First-principles data

Within HSE06, Tl2GeClBr3 (Immm) is found to have a density of 5.262 g/cm³, a mean distance to the nearest neighbour of 2.852 Å, a lattice constant a of 5.201 Å, a lattice constant b of 5.456 Å, a lattice constant c of 16.83 Å and a mean distance from the Tl site to its 9 nearest neighbours of 3.635 Å.
Within r2SCAN+rVV10, SnClI (C2/m) is found to have a density of 4.449 g/cm³, a mean distance to the nearest neighbour of 2.771 Å and a mean distance from Sn to its 7 nearest neighbours of 3.187 Å.
Within r²SCAN, V3Ag (Cmmm) is found to have a density of 7.573 g/cm³, a mean distance to the nearest neighbour of 2.557 Å, a lattice constant a of 3.077 Å, a lattice constant b of 4.260 Å, a lattice constant c of 8.721 Å and a mean distance from the V site to its first shell of neighbours of 2.770 Å.
Mg6AgZn (I4/mmm) was studied in r²SCAN, where its density equals 3.289 g/cm³, its mean distance to the nearest neighbour equals 2.909 Å, its lattice constant a equals 4.647 Å, its lattice constant c equals 14.92 Å and its mean distance from the Ag site to its 8 nearest neighbours equals 2.834 Å.
Within r2SCAN+rVV10, clausthalite (lead(II) selenide) (under biaxial strain of -1% in the (110) plane) is found to have a density of 8.314 g/cm³, a mean distance to the nearest neighbour of 3.039 Å, a shortest distance from Pb to its first shell of neighbours of 3.039 Å, a longest distance from Pb to its first shell of neighbours of 3.067 Å and a strain normal to the (110) plane of 0.759 %. Experiment gives unstrained PbSe (Fm-3m) a density of 8.1 g/cm³ (300 K).
Within r²SCAN, BaRhIrGa2 (I-4m2) is found to have a density of 9.210 g/cm³, a mean distance to the nearest neighbour of 2.669 Å, a lattice constant a of 4.420 Å, a lattice constant c of 10.55 Å and a mean distance from the Ga site to its 4 nearest neighbours of 2.476 Å.
RbBa2TlI6 (R3) was studied in r²SCAN, where its density equals 4.077 g/cm³, its mean distance to the nearest neighbour equals 3.469 Å, its lattice constant a equals 8.987 Å, its lattice constant c equals 23.16 Å and its mean distance from the Rb site to its 6 nearest neighbours equals 3.699 Å.
titanium(II) fluoride (TiF2) (R3m) was studied in HSE06+D3, where its density equals 4.134 g/cm³, its mean distance to the nearest neighbour equals 2.067 Å, its lattice constant a equals 2.815 Å, its lattice constant c equals 15.07 Å and its mean distance from the F site to its 3 nearest neighbours equals 2.067 Å. Experiment gives TiF2 (phase not stated) a density of 3.79 g/cm³ (powder, 298 K).
Within PBEsol, LaCuAs2 (R-3m) is found to have a density of 7.189 g/cm³, a mean distance to the nearest neighbour of 2.719 Å, a lattice constant a of 4.333 Å, a lattice constant c of 15.01 Å and a mean distance from the Cu site to its 6 nearest neighbours of 2.596 Å.
Within PBEsol, Cu2Te2Se (R-3m) is found to have a density of 7.184 g/cm³, a mean distance to the nearest neighbour of 2.610 Å, a lattice constant a of 3.819 Å, a lattice constant c of 25.32 Å and a mean distance from the Cu site to its 6 nearest neighbours of 2.610 Å.
ScHfSnN (P6_3mc) was studied in r²SCAN, where its density equals 8.855 g/cm³, its mean distance to the nearest neighbour equals 2.438 Å, its lattice constant a equals 3.270 Å, its lattice constant c equals 14.42 Å and its mean distance from the Hf site to its 3 nearest neighbours equals 2.262 Å.
BaMgGa2Al (I-4m2) was studied in r²SCAN, where its density equals 4.567 g/cm³, its mean distance to the nearest neighbour equals 2.857 Å, its lattice constant a equals 4.546 Å, its lattice constant c equals 11.54 Å and its mean distance from the Mg site to its 4 nearest neighbours equals 2.759 Å.